Simulation summary

| Crystal | Space group | Case | Functional | Remark | Result |
|---|---|---|---|---|---|
| Zn2Cd3S3Se2 | Imm2 | - | PBEsol | - | harmonic average of the effective mass of holes over crystal directions 0.258 m_0 |
| Ga2B2P3Sb | R3m | +4.5% biaxial strain in the (0001) plane | r2SCAN | - | harmonic average of the effective mass of holes over crystal directions 0.191 m_0; strain energy per atom 47.32 meV per atom; mean biaxial stress (tension positive) 8.878 GPa |
| Na2SiSe3 | P2_1/c | - | PBEsol | - | harmonic average of the effective mass of holes over crystal directions 1.783 m_0 |
| C10H10O4Te2 | P-1 | at 1 GPa | SG4 | - | harmonic average of the effective mass of holes over crystal directions 1.114 m_0 |
| CsCl-type CsBr | Pm-3m | -1.6% biaxial strain in the (110) plane | vdW-DF2 | doubtful | harmonic average of the effective mass of holes over crystal directions 1.354 m_0 |
| Sr3SiN3 | R-3 | - | PBEsol+D3(BJ) | - | harmonic average of the effective mass of holes over crystal directions 0.579 m_0 |
| Cs2Cu2SnTe4 | C222 | - | rSCAN | doubtful: the gap is so narrow that the bands may be inverted | harmonic average of the effective mass of holes over crystal directions 0.413 m_0 |
| Mg2SnSiAs4 | I-4 | -2% biaxial strain in the (100) plane | LDA | - | harmonic average of the effective mass of holes over crystal directions 0.226 m_0; strain energy per atom 5.083 meV per atom; mean biaxial stress (tension positive) -1.621 GPa |
| TeP2O6F2 | P-3 | - | PBEsol+D3(BJ) | - | harmonic average of the effective mass of holes over crystal directions 2.555 m_0 |
| La2CdS4 | Fd-3m | - | PBEsol | doubtful | harmonic average of the effective mass of holes over crystal directions 0.763 m_0 |
| moganite (silica) | C2/c | +3% shear strain between [010] and [001] | PBEsol | doubtful | harmonic average of the effective mass of holes over crystal directions 2.954 m_0 |
| Li2CdSiSe4 | Pmn2_1 | - | r2SCAN | doubtful | harmonic average of the effective mass of holes over crystal directions 1.373 m_0 |